| Formula | System | Theory | Remark | Result |
|---|---|---|---|---|
| Ge(111), with one H on each top Ge atom | etch step (*Ge)GeH2F + H(g) → *Ge• + GeH3F(g) (H• breaking the last Ge-Ge back bond), 1.25 nm² cell | transition-state theory on RPBE//r2SCAN+rVV10 | r2SCAN+rVV10 missed its lab check on barriers; semilocal DFT tends to lower or remove radicals' barriers | log10 of the reaction rate per free site (s⁻¹) from the gas at 1 Torr and 25 °C 2.1; log10 of the reaction rate per free site (s⁻¹) from the gas at 1 Torr and 250 °C 3.4; log10 of the reaction rate per free site (s⁻¹) from the gas at 1 Torr and 600 °C 4.2 |
| α-cristobalite SiO2(101) with 4.9 single silanols per nm² | reaction O-SiH2Me* + O3 → O-SiHMe(OOOH)* (oxidant's insertion; following O-H* + SiH3Me → O-SiH2Me* + H2; the grafted Si is bonded to one O of the surface), 1.63 nm² cell | transition-state theory on r2SCAN+rVV10 | not checked against measurements; one determinant describes ozone poorly | log10 of the reaction rate per free site in s⁻¹ from the gas at 1 Torr and 100 °C 3.4; log10 of the reaction rate per free site in s⁻¹ from the gas at 1 Torr and 200 °C 2.9; log10 of the reaction rate per free site in s⁻¹ from the gas at 1 Torr and 300 °C 2.7; log10 of the reaction rate per free site in s⁻¹ from the gas at 1 Torr and 400 °C 2.5; log10(k/s⁻¹) from the adsorbed state at 100 °C 9.1; log10(k/s⁻¹) from the adsorbed state at 200 °C 9.5 |
| β-Si3N4(0001) substrate with reactive-site densities of 6.0 NH2/nm² and 6.0 NH/nm² | reaction N-SiHCl2* + NH2 → N-SiHCl(NH2)* + Cl (ligand's substitution by a radical; following N-H* + SiHCl3 → N-SiHCl2* + HCl; the grafted Si is bonded to one NH of the surface), surface supercell of 1.50 nm² | transition-state theory on RPBE//r2SCAN+rVV10 | not checked against measurements; a barrierless path may exist; a higher saddle may lie on the way; a lower path may exist | log10 of the reaction rate per free site in s⁻¹ from the gas at 1 Torr and 100 °C -4.5; log10 of the reaction rate per free site in s⁻¹ from the gas at 1 Torr and 200 °C -3.0; log10 of the reaction rate per free site in s⁻¹ from the gas at 1 Torr and 300 °C -2.1; log10 of the reaction rate per free site in s⁻¹ from the gas at 1 Torr and 400 °C -1.4 |
| Si(111), with one H on each top Si atom | etch step (*Si)3Si(CH3) + H2O(g) → (*Si)2Si(CH3)(OH) + *SiH (H2O breaking the Si-Si back bond), 1.15 nm² cell | transition-state theory on r2SCAN+rVV10 | this method missed its lab check on barriers | log10 of the reaction rate per free site in s⁻¹ from the gas phase at 1 Torr and 25 °C -30.2; log10 of the reaction rate per free site in s⁻¹ from the gas phase at 1 Torr and 250 °C -16.4; log10 of the reaction rate per free site in s⁻¹ from the gas phase at 1 Torr and 600 °C -8.9; log10(k/s⁻¹) for barrier crossing from the adsorbed state at 25 °C -24.4 |